Calculated properties

Compound & Space group & Case & measured & Functional & Remark & Result \\
\hline
VMnC₂ & P6̄m2, #187 & - & - & PBEsol & doubtful & mean Fermi velocity 2.388 10⁵ m/s \\
ordered Hf₀.₅Ti₀.₅Cl₄ & P2, #3 & I_{Cl} defect (site 4 of 4), 1 of 24 replaced & - & r2SCAN+rVV10 & doubtful: it includes the strain energy of another functional's geometry & substitution energy 1.13 eV \\
NbTiB₄ & P6/mmm, #191 & S_{B} defect, 1 of 16 replaced & - & PBEsol & - & density of states within about 0.4 eV of the Fermi level 0.351 states/eV per atom \\
Ta2NbC3 & Immm & - & - & PET-OMAD-S (machine-learned potential) & - & lowest optical phonon at the zone centre (negative if imaginary) 90.78 cm⁻¹ \\
(110)-oriented NbTaTiC₃ surface & I4mm, #107 & film thickness 8.9 Å & - & PBE & - & surface energy 1.46 J/m2 \\
Sc3In2N5 & I4/mmm & (110) surface, 9.2 Å film & - & PBE & - & ionization potential 4.16 eV \\
(111)-oriented Cu3Au-type Ni₃Mn surface & - & film thickness 6.2 Å & - & PBE & - & mean distance to the nearest neighbour 2.494 Å; distance between the film's outermost nuclei 4.224 Å; shortest distance between two atoms 2.488 Å \\
SnCu₂Ag & Cmcm, #63 & - & - & PBEsol & - & bulk modulus 117 GPa \\
ordered AlTa₀.₅Nb₀.₅O₄ & Cm, #8 & Zn_{Al} defect (site 1 of 2), 1 of 6 replaced & - & PBEsol & - & net spin moment of the cell 1 μB; largest spin moment on one atom 0.250 μB \\
(010)-oriented ordered Ta₀.₅Nb₀.₅As₀.₅P₀.₅ surface & Imm2, #44 & film thickness 5.1 Å & - & PW91 & - & calculated band gap 0.00 eV \\
ZrGeSi₄O₁₂ & C222, #21 & - & - & PBEsol & - & mean distance from Ge to its 4 nearest neighbours 1.741 Å \\
In3Al2P3As2 & R3m & (11-20) surface, 6.2 Å film & - & PBE & - & ionization potential 5.29 eV \\
(101̄1)-oriented Y₂TeO₆ surface & R3̄, #148 & film thickness 4.9 Å & - & PBEsol & - & mean distance to the nearest neighbour 1.967 Å; distance between the film's outermost nuclei 3.397 Å; shortest distance between two atoms 1.888 Å \\
Fe2O3 & R-3c & - & Fe2O3 (γ (maghemite)): saturation moment per atom = 0.478 μB & r2SCAN & - & magnetic moment 1.32 μB/atom \\
Al₂VTi₃C₂ & P3m1, #156 & - & - & r2SCAN & - & lattice constant a 3.008 Å; lattice constant c 13.58 Å \\
Pd₃Mg₂O₈ & P6₃mc, #186 & neutral Va_{O} defect (next to 3 Pd), 26-atom supercell, elemental reference states & - & SCAN & doubtful: it includes the strain energy of another functional's geometry & formation energy 1.98 eV \\
(100)-oriented In₂ScN₃ surface & Cmc2₁, #36 & film thickness 10.7 Å & - & r2SCAN & - & calculated band gap 1.51 eV \\
Bi₆Te₅Se & P3m1, #156 & - & - & PBE+D4 & - & volume 32.8 Å³/atom \\
(112̄0)-oriented ordered Ba₀.₅Ca₀.₅Ga₂P₂ surface & P3̄m1, #164 & film thickness 5.9 Å & - & optB88-vdW & - & density of states within about 0.2 eV of the Fermi level 0.401 states/eV per atom \\
(010)-oriented Zn₂MgSeTe₂ surface & Imm2, #44 & film thickness 6.4 Å & - & PBEsol & - & surface energy 0.41 J/m2 \\
Hg2AsI & R3m & (11-20) surface, 9.0 Å film & - & PBE+D3 & - & ionization potential 5.12 eV \\
Si₃Ge₂Sn & Cm, #8 & - & - & rSCAN & doubtful: the gap is so narrow that the bands may be inverted & hole mass (harmonic mean over directions) 0.135 m_e \\
Si₃C & R3̄m, #166 & - & - & AM05 & - & density of states within about 0.4 eV of the Fermi level 0.171 states/eV per atom \\
Ni₄HfP₂ & P4₂/mnm, #136 & - & - & revTPSS & doubtful: it includes the strain energy of another functional's geometry & formation energy -0.83 eV/atom \\